First-principles data

1. ordered Hf0.5Zr0.5Si [Pmc21]: r²SCAN electrons per atom (filled shells, Hf 5d) 3.3, band centre from the Fermi level (filled shells, Hf 5d) -2.62 eV, electrons per atom (filled shells, Zr 4d) 3.3, band centre from the Fermi level (filled shells, Zr 4d) -2.50 eV, electrons per atom (filled shells, Si 3p) 2.9, band centre from the Fermi level (filled shells, Si 3p) -3.95 eV